{"compound": "gaseous As(NH2)3", "method": "PBE0-D3(BJ)", "shortest As–N bond distance between the central atom and a ligand [Å]": 1.843, "longest As-N bond length, centre to ligand [Å]": 1.856, "IAO net atomic charge on the central arsenic atom [e]": 0.95, "central-atom As charge from Bader charge analysis [e]": 1.50}
{"compound": "gaseous As(NMe2)3", "method": "PBE0-D3(BJ)", "shortest As–N bond distance between the central atom and a ligand [Å]": 1.843, "longest As-N bond length, centre to ligand [Å]": 1.865, "IAO net atomic charge on the central arsenic atom [e]": 0.90, "central-atom As charge from Bader charge analysis [e]": 1.49}